First-principles data

(100)-oriented Al$_5$Fe$_2$Ti surface (space group I4/mmm), 3.9 Å thick by HSE06 hybrid DFT => magnetic moment 0.77 μ_B/atom
(10$\bar{1}$0)-oriented Ga$_2$MnMg$_6$ surface (space group P$\bar{6}$2m), 6.9 Å thick by DFT-LDA (remark: not the ground state) => magnetic moment 0.40 μ_B/atom
(010)-oriented TmSeO$_3$Cl surface (space group Pnma), 6.9 Å thick by r2SCAN meta-GGA => magnetic moment 0.33 μ_B/atom
Fe2Pt (space group I41/amd), (001) surface, 16.9 Å film by EV93 => magnetic moment 2.00 μ_B/atom
HfTiCu, (110) film, about 11 Å thick, with Au for the outermost Cu by GGA-PBEsol => magnetic moment 0.21 μ_B/atom
Ta4Ti3VFe4 (space group P2/m) by PBEsol+SOC => magnetic moment 0.27 μ_B/atom
CoRb$_2$F$_4$ (space group I4/mmm) by HSE06 hybrid DFT => magnetic moment 0.43 μ_B/atom
MnFeCoNi (space group P3m1), (11-20) surface, 6.1 Å film by HSE06 hybrid DFT => magnetic moment 2.43 μ_B/atom
CrInCs$_2$I$_3$Cl$_3$ (space group Fmm2) by optPBE-vdW => magnetic moment 0.30 μ_B/atom
Co2NiAl (space group I-4m2), (100) surface, 5.4 Å film by HSE06 hybrid DFT => magnetic moment 0.96 μ_B/atom
AgAu$_8$Pd$_2$, slab model of the (110) surface, slab thickness of about 8 Å, indexed in the ordered cell, Au atoms nearest the surface replaced with Ni by HSE06 hybrid DFT => magnetic moment 0.09 μ_B/atom
RuPdF$_6$ (space group R$\bar{3}$) by GGA-PBEsol (remark: doubtful) => magnetic moment 0.00 μ_B/atom
V3CrSe8 (space group R-3m) by SCAN+rVV10 => magnetic moment 0.45 μ_B/atom
AgPtTi (space group P2/m) by r2SCAN meta-GGA => magnetic moment 0.37 μ_B/atom
Ni$_5$Pd$_4$Co$_2$ (space group C2/m) by optPBE-vdW => magnetic moment 0.74 μ_B/atom
GaV$_2$, slab model of the (110) surface, thickness of about 11 Å, with substitution of the outermost Ga by Ge by r2SCAN meta-GGA => magnetic moment 0.40 μ_B/atom